crystal & functional & remark & formation energy [eV] \\
\hline
fourfold vacancy beside Sr in HfO2 at Δμ(O) = −1.9 eV & HSE06 & Fermi level 2 eV below the conduction edge & 3.62 \\